- CaP₂S₆ (space group C2/c): DFT (r2SCAN) elastic constant (C46) 1.0 GPa
- Tutton salt Rb₂Mg(SO₄)₂·6H₂O: DFT (r2SCAN) nearest neighbours (H–O) 0.98 Å, nearest neighbours (S–O) 1.48 Å, nearest neighbours (Mg–O) 2.03 Å, nearest neighbours (Rb–O) 2.86 Å
- Sr₂Al₃Ge (strontium aluminum germanide) (space group R3̄m): DFT (r2SCAN) width of hyperbolic range 0.00 eV, mean interband ε2 from 800 to 2500 nm 43
- NiSiTe (space group Pca2₁): DFT (r2SCAN) electrons per atom (filled shells, Te 5p) 4.2, band centre from the Fermi level (filled shells, Te 5p) -3.64 eV
- intermetallic Mg₃Au₃Zn₂ (space group Immm): DFT (r2SCAN) nearest neighbours (Au–Zn) 2.65 Å, nearest neighbours (Mg–Au) 2.80 Å
- intermetallic Zr₄NbPd₃ (space group P4/mmm): DFT (r2SCAN) mean Bader charge (Zr) 1.26 e, mean Bader charge (Nb) -0.66 e, mean Bader charge (Pd) -1.47 e
- Ca₅Si₂As₆ (space group Pbam): DFT (r2SCAN) bulk modulus 52 GPa
- Ti2Ir5AlB2 (space group P4/mbm): DFT (r2SCAN) formation energy -0.82 eV per atom
- YSi₃ (yttrium silicide) (space group Cmcm): DFT (r2SCAN) bulk modulus 91 GPa
- AgCuF₃ (silver copper fluoride) (space group P1̄): DFT (r2SCAN) elastic constant (C24) -11.1 GPa, elastic constant (C25) -0.4 GPa, elastic constant (C26) -7.8 GPa, elastic constant (C34) -2.7 GPa, elastic constant (C35) -2.0 GPa, elastic constant (C36) -1.1 GPa
- intermetallic TiFeNiGa (space group F4̄3m): DFT (r2SCAN) states at the Fermi level per eV per atom of its element (Ti 3d) 0.49, states at the Fermi level per eV per atom of its element (Fe 3d) 0.47, states at the Fermi level per eV per atom of its element (Ni 3d) 0.42, states at the Fermi level per eV per atom of its element (Ga 4s) 0.017, states at the Fermi level per eV per atom of its element (Ga 4p) 0.18
- intermetallic Sr₂Au₂Pb (space group Cmmm): DFT (r2SCAN) electrons per atom (filled shells, Au 5d) 9.8, band centre from the Fermi level (filled shells, Au 5d) -4.55 eV, electrons per atom (filled shells, Pb 6s) 1.8, band centre from the Fermi level (filled shells, Pb 6s) -8.47 eV, electrons per atom (filled shells, Pb 6p) 3.4, band centre from the Fermi level (filled shells, Pb 6p) -1.55 eV
- intermetallic Y₆Co₂Cu (space group Immm): DFT (r2SCAN) volume 24.3 Å³ per atom
- Mn(O₂)F₄ (space group P1̄): r²SCAN+rVV10 electrons per atom (filled shells, Mn 3d) 4.7, band centre from the Fermi level (filled shells, Mn 3d) -4.29 eV, electrons per atom (filled shells, O 2p) 3.6, band centre from the Fermi level (filled shells, O 2p) -5.78 eV, electrons per atom (filled shells, F 2p) 5.5, band centre from the Fermi level (filled shells, F 2p) -4.17 eV
- Cu₂GeTe₂ (space group C2/c): r²SCAN+rVV10 states at Fermi level with spin-orbit coupling 0.015 per eV per atom
- Sr₃Cr₂MoO₉ (strontium chromium molybdenum oxide) (space group P3̄m1): r²SCAN+U quadrupole coupling size (Mo) 0.0075 MHz, highest NQR line (Mo) 0.0023 MHz
- Ba3YTe4 (space group Cmmm): r²SCAN+rVV10 permittivity at 633 nm (ε1) 4.7, permittivity at 633 nm (ε2) 0.38
- CsRbAlF6 (space group P3m1): DFT (r2SCAN) formation energy -3.07 eV per atom
- intermetallic Sr₂Pt₄In₃Bi (space group P4̄m2): DFT (r2SCAN) reflectance (450 nm) 51 %, reflectance (550 nm) 64 %, reflectance (633 nm) 69 %, reflectance (650 nm) 70 %
- Hf₂PS₂ (space group R3̄m): r²SCAN+rVV10 daylight through a 10 nm film 51 %, width of hyperbolic range 0.70 eV, mean interband ε2 from 800 to 2500 nm 2.6
- V4O5(PO4)2 (space group P1): r²SCAN+U Curie temperature 54 K, mean field temperature 155 K, Curie Weiss temperature 149 K, magnon bandwidth 154 meV, spin wave stiffness 69 meV Å², exchange stiffness 0.55 pJ/m
- Ag₃PtF₇ (silver platinum fluoride) (space group Cm): DFT (r2SCAN) nearest neighbours (Pt–F) 1.94 Å, nearest neighbours (Ag–F) 2.20 Å
- Rb₃CrF₇ (rubidium chromium fluoride) (space group P4/mbm): r²SCAN+U gap slope with pressure -9.9 meV/GPa, calculated gap slope with log volume 0.29 eV, calculated least direct gap slope with log volume 0.29 eV, log moment slope with log volume 0.03, hydrostatic bulk modulus 29.5 GPa
- C₁₀H₁₄BrN₃O₂ (space group Cc): r²SCAN+rVV10 hole mass (at 4° from a) 1.6 m_e, hole mass (at 4° from the normal to the ab plane) 22 m_e